## ceria (CeO2) in Fm-3m
DD-RSH-CAM results
calculated widest gap near the Fermi level: 5.281 eV
calculated gap between filled and empty levels: 5.281 eV
lab value: band gap 3.2 eV (approximate value)

## Na2CdSiSe4 in I-4, Bi substituting for Si, 1 in 4
HSE06 hybrid DFT results
lattice constant a: 6.623 Å
lattice constant c: 10.69 Å
mean distance from the doped site to its 4 nearest neighbours: 2.693 Å
change in volume per atom: 3.894 %

## Sc$_{2}$AsSe in #123
HSE06 hybrid DFT results
density of states within about 0.4 eV of the Fermi level: 0.301 states/eV per atom

## MnTiF$_{6}$ (manganese hexafluorotitanate) in #225, O dopant on a F site, on 1 of 24 sublattice sites
DFT-LDA results
remark: doubtful
calculated widest gap near the Fermi level: 0.362 eV

## (100) MgCu$_{2}$SiS$_{4}$ surface in #121, d$_{slab}$ = 8.1 Å
HSE06 hybrid DFT results
surface energy: 1.0 J/m²

## BaLa$_{2}$RuO$_{6}$ in #148
r2SCAN+rVV10 results
largest spin moment on one atom: 1.356 μB

## Mn$_{4}$Al$_{3}$GaGe$_{4}$ in #107
r2SCAN meta-GGA results
formation energy: -0.2 eV per atom

## (11-20) PtCoGe surface in #156, d$_{slab}$ = 6.1 Å
DFT (PBEsol) results
mean distance to the nearest neighbour: 2.409 Å
distance between the film's outermost nuclei: 4.976 Å
shortest distance between two atoms: 2.309 Å

## V3MnGa2C2 in P3m1, neutral H interstitial, 32-atom cell
MS0 results
density of states within about 0.4 eV of the Fermi level: 0.449 states/eV per atom
spin polarisation near the Fermi level: -20.34 %
largest spin moment on one atom: 2.751 μB

## TiCoAl$_{4}$ in #38, neutral vacant Al site (site 2 of 4), 36 atoms/cell
r2SCAN meta-GGA results
density of states within about 0.4 eV of the Fermi level: 0.555 states/eV per atom

## (101) VMo$_{4}$Ge$_{3}$ surface in #140, d$_{slab}$ = 10.9 Å
r2SCAN meta-GGA results
density of states within about 0.2 eV of the Fermi level: 0.681 states/eV per atom

## (101) Y$_{8}$InSe$_{4}$ surface in #87, d$_{slab}$ = 11.3 Å
PET-OMat-S (machine-learned potential) results
surface energy: 0.9 J/m²